bare Mo(110), MoCl5 adsorbed on a full inhibitor layer of methanethiol (bound by MeSH → CH3S* + ½ H2; 7.8 per nm²), 1.54 nm² cell; r2SCAN+rVV10 (remark: the adsorbed precursor is ionized, so this holds only at about one per cell); shortest Mo–H distance between the molecule and an inhibitor (Mo in the molecule, H in the inhibitor) 2.66 Å; z(Mo, precursor) − z(top heavy atom, undisturbed layer) 3.1 Å; Q_Bader(adsorbate) -0.97 e
bare Ru(0001) surface, MoO2Cl2 adsorbed on a full inhibitor layer of acetic acid (bound by AcOH → C2H3O2* + ½ H2; 7.6 per nm²), less one molecule per cell,, lateral cell area: 1.57 nm²; r2SCAN+rVV10 (remark: the adsorbed precursor is ionized, so this holds only at about one per cell); shortest Mo–H distance between the molecule and an inhibitor (Mo in the molecule, H in the inhibitor) 3.15 Å; z(Mo, precursor) − z(top heavy atom, undisturbed layer) 2.6 Å; Q_Bader(adsorbate) -0.45 e
amorphous Al2O3 with 7.2 OH per 100 Å² of surface, MoO2Cl2 adsorbed on a full inhibitor layer of butylphosphonic acid (bound by BuPO3H2 + OH* → PC4H10O3* + H2O; 5.4 per nm²), lateral cell area: 1.11 nm²; r2SCAN+rVV10 (remark: one patch of a glass that a learned potential made; the reference layer relaxed to a lower form; the slab has a lower form); shortest Mo–H distance between the molecule and an inhibitor (Mo in the molecule, H in the inhibitor) 2.92 Å; z(Mo, precursor) − z(top heavy atom, undisturbed layer) -1.2 Å; Q_Bader(adsorbate) -0.01 e
clean TiN(100) surface, tricarbonyl(cycloheptatriene)molybdenum adsorbed on a full inhibitor layer of acetic acid (bound by AcOH → C2H3O2* + ½ H2; 5.6 per nm²), lateral cell area: 1.78 nm²; r2SCAN+rVV10; shortest Mo–H distance between the molecule and an inhibitor (Mo in the molecule, H in the inhibitor) 3.20 Å; z(Mo, precursor) − z(top heavy atom, undisturbed layer) 3.0 Å; Q_Bader(adsorbate) 0.00 e